Simulation summary

We ran HSE06 on the S(O) defect in rutile TiO2 (P42/mnm) (remark: this charge state isn't settled) and found that its distance from the S atom to its nearest neighbour, O (charge +6) is 1.51 Å, its displacement of the S atom from the lattice site (charge +6) is 1.64 Å, its distance from the S atom to its nearest neighbour, Ti (charge 0) is 2.26 Å and its displacement of the S atom from the lattice site (charge 0) is 0.27 Å. When the S(O) defect in α-TeO2 is calculated with HSE06, the distance from the S atom to its nearest neighbour, O (charge +4) is 1.56 Å, the displacement of the S atom from the lattice site (charge +4) is 1.02 Å, the distance from the S atom to its nearest neighbour, Te (charge 0) is 2.33 Å, the displacement of the S atom from the lattice site (charge 0) is 0.43 Å, the distance from the S atom to its nearest neighbour, Te (charge -2) is 2.35 Å and the displacement of the S atom from the lattice site (charge -2) is 0.38 Å. We ran DD-RSH-CAM on S on O's site in HfZrO4 (P-1) (an ordered alloy, on the 2i site with 1 Hf + 2 Zr + 1 O neighbours at a mean 2.20 Å) (remark: this charge state isn't settled) and found that its distance from the S atom to its nearest neighbour, O (charge +6) is 1.49 Å, its displacement of the S atom from the lattice site (charge +6) is 1.31 Å, its distance from the S atom to its nearest neighbour, O (charge +4) is 1.59 Å, its displacement of the S atom from the lattice site (charge +4) is 1.92 Å, its distance from the S atom to its nearest neighbour, O (charge +2) is 1.67 Å and its displacement of the S atom from the lattice site (charge +2) is 1.41 Å. When S on O's site in ZnInGaO4 (R3m) (on the 3a site with 1 Ga + 3 Zn neighbours at a mean 1.98 Å) is calculated with r²SCAN, the distance from the S atom to its nearest neighbour, O (charge +6) is 1.53 Å, the displacement of the S atom from the lattice site (charge +6) is 1.87 Å, the distance from the S atom to its nearest neighbour, Zn (charge 0) is 2.23 Å and the displacement of the S atom from the lattice site (charge 0) is 0.21 Å. When the S(O) defect in B-Ta2O5 (C2/c) (4e site, 2-fold Ta coordination, ⟨d⟩ = 1.91 Å) is calculated with HSE06, the distance from the S atom to its nearest neighbour, O (charge +6) is 1.53 Å, the displacement of the S atom from the lattice site (charge +6) is 2.07 Å, the distance from the S atom to its nearest neighbour, Ta (charge 0) is 2.33 Å, the displacement of the S atom from the lattice site (charge 0) is 0.58 Å, the distance from the S atom to its nearest neighbour, Ta (charge -1) is 2.31 Å and the displacement of the S atom from the lattice site (charge -1) is 0.67 Å. When S on O's site in ZrO2 (Pca21) (on the 4a site with 3 Zr + 1 O neighbours at a mean 2.23 Å) is calculated with DD-RSH-CAM (remark: this charge state isn't settled), the distance from the S atom to its nearest neighbour, O (charge +4) is 1.56 Å, the displacement of the S atom from the lattice site (charge +4) is 1.22 Å, the distance from the S atom to its nearest neighbour, O (charge +2) is 1.65 Å, the displacement of the S atom from the lattice site (charge +2) is 0.24 Å, the distance from the S atom to its nearest neighbour, Zr (charge 0) is 2.37 Å and the displacement of the S atom from the lattice site (charge 0) is 0.45 Å. We ran HSE06 on the S(O) defect in tausonite (SrTiO3) and found that its distance from the S atom to its nearest neighbour, O (charge +4) is 1.57 Å, its displacement of the S atom from the lattice site (charge +4) is 0.11 Å, its distance from the S atom to its nearest neighbour, Ti (charge 0) is 2.25 Å and its displacement of the S atom from the lattice site (charge 0) is 0.21 Å. We ran r²SCAN on the S(O) defect in rutile SnO2 (P42/mnm) and found that its distance from the S atom to its nearest neighbour, O (charge +6) is 1.53 Å, its displacement of the S atom from the lattice site (charge +6) is 1.74 Å, its distance from the S atom to its nearest neighbour, O (charge +4) is 1.62 Å, its displacement of the S atom from the lattice site (charge +4) is 1.44 Å, its distance from the S atom to its nearest neighbour, Sn (charge 0) is 2.29 Å and its displacement of the S atom from the lattice site (charge 0) is 0.48 Å. We ran DD-RSH-CAM on the S(O) defect in B-Nb2O5 (occupying 8f with 2 Nb neighbours at an average 1.94 Å) and found that its distance from the S atom to its nearest neighbour, O (charge +6) is 1.47 Å, its displacement of the S atom from the lattice site (charge +6) is 1.58 Å, its distance from the S atom to its nearest neighbour, O (charge +4) is 1.54 Å, its displacement of the S atom from the lattice site (charge +4) is 1.52 Å, its distance from the S atom to its nearest neighbour, Nb (charge 0) is 2.18 Å and its displacement of the S atom from the lattice site (charge 0) is 0.50 Å. When the S(O) defect in hexagonal La2O3 (Wyckoff 1a site, coordinated by 6 La and 6 O, mean neighbour distance 2.94 Å) is calculated with DD-RSH-CAM (remark: this charge state isn't settled), the distance from the S atom to its nearest neighbour, O (charge +4) is 1.61 Å, the displacement of the S atom from the lattice site (charge +4) is 0.26 Å, the distance from the S atom to its nearest neighbour, O (charge +2) is 1.66 Å, the displacement of the S atom from the lattice site (charge +2) is 0.06 Å, the distance from the S atom to its nearest neighbour, La (charge 0) is 2.87 Å and the displacement of the S atom from the lattice site (charge 0) is 0.00 Å. When S on O's site in α-quartz GeO2 (P3121) is calculated with r²SCAN (remark: this charge state isn't settled), the distance from the S atom to its nearest neighbour, O (charge +4) is 1.64 Å, the displacement of the S atom from the lattice site (charge +4) is 2.25 Å, the distance from the S atom to its nearest neighbour, O (charge +3) is 1.55 Å, the displacement of the S atom from the lattice site (charge +3) is 1.37 Å, the distance from the S atom to its nearest neighbour, Ge (charge +1) is 2.26 Å and the displacement of the S atom from the lattice site (charge +1) is 0.61 Å.